Computed values

compound & space group & case & method & remark & result & experiment \\
\hline
AlB2-type chromium diboride(101̄1) & P6/mmm, No. 191 & thickness t = 9.6 Å & LDA & - & work function 5.38 eV & CrB2 (P6/mmm): work function 3.36 eV (probably effective work function, thermionic emission) \\
BiSb₃SeTe₅ & Cm, No. 8 & 2D sheet, N = 2 layers & r2SCAN+D4 & doubtful & EA 4.20 eV & - \\
K₄Na₂AsBi & P6̄m2, No. 187 & - & HSEsol & - & computed maximum gap around the Fermi energy 0.418 eV; computed ε(lowest unoccupied) − ε(highest occupied) 0.418 eV & - \\
TaZrHf₃S₁₀ & P3m1, No. 156 & neutral vacancy on the S sublattice (V_S) (site 4 of 10), 45-atom supercell & HISS & - & DOS near EF (about ±0.4 eV) 0.145 states/eV per atom & - \\
AlSiTe & R3̄m, No. 166 & 2D sheet, thickness 1 layer & EV93 & - & electron effective mass 0.34 m₀ & - \\
Ni3Ti-type Pt₃Ti(0001) & - & thickness t = 4.5 Å & HSEsol & - & computed energy band gap 0.00 eV & - \\
ZnIr₂Zr & Fm3̄m, No. 225 & neutral vacancy on the Ir sublattice (V_Ir), 32-atom supercell & r²SCAN & - & DOS near EF (about ±0.4 eV) 0.254 states/eV per atom & - \\
Au₃NaK₂C₆ & C2/m, No. 12 & - & GGA-PBEsol & - & reciprocal of the direction-averaged inverse hole effective mass 0.742 m₀; G_VRH 20.14 GPa; Hill-averaged Young's modulus 51.91 GPa; maximum phonon frequency at Γ (simulation cell) 1994 1/cm; mixing energy relative to NaAuC₂ and KAuC₂ in the P4/mmm structure 11.84 meV atom⁻¹; isotropic Poisson ratio (VRH) 0.289 & - \\
Hf₄MgSe₈ & R3̄m, No. 166 & - & optPBE-vdW & - & DOS near EF (about ±0.4 eV) 0.349 states/eV per atom & - \\
In₂Ag₃Au₂(1 0 0) & C2/m, No. 12 & thickness t = 9.6 Å & OFR2 & - & DOS near EF (about ±0.2 eV) 0.328 states/eV per atom & - \\
FeCoRu2Ga4 & I4mm & - & r²SCAN & doubtful & E_f -0.20 eV per atom & - \\
NiCu₄Co₃ & Pm, No. 6 & - & GGA-PBEsol & - & computed energy band gap 0.00 eV & - \\
Bi₂Ti₂Sr₂OF₂(1 0 0) & I4/mmm, No. 139 & thickness t = 8.1 Å & GGA-PBEsol & - & work function 2.53 eV & - \\
ZnAcPO(1 0 0) & P4/nmm, No. 129 & thickness t = 18.3 Å & HISS & - & computed lowest direct band-gap energy E_dir 1.918 eV & - \\
TaHfSi(0 0 1) & I4/mmm, No. 139 & thickness t = 14.5 Å & r²SCAN & - & DOS near EF (about ±0.2 eV) 0.489 states/eV per atom & - \\
IrBaSbO₆(112̄0) & P312, No. 149 & thickness t = 8.0 Å & r²SCAN & - & largest single-site spin moment (m_max) 0.484 μB & - \\